{"formula": "ScRhAu2", "sg": "P4/mmm, tetragonal", "case": "W-on-Sc substitution (WSc), 1 in 8", "xc": "r²SCAN", "lattice constant a [Å]": 3.985, "lattice constant c [Å]": 4.169, "mean distance from the doped site to its 12 nearest neighbours [Å]": 2.819, "change in volume per atom [%]": 0.035}
{"formula": "Al2Te2BrI", "sg": "Cm", "case": "P substituting for Te (site 1 of 2), 1 in 12", "xc": "r²SCAN+D3(BJ)", "lattice constant a [Å]": 15.39, "lattice constant b [Å]": 4.080, "lattice constant c [Å]": 7.316, "mean distance from the doped site to its 3 nearest neighbours [Å]": 2.340, "change in volume per atom [%]": -2.357}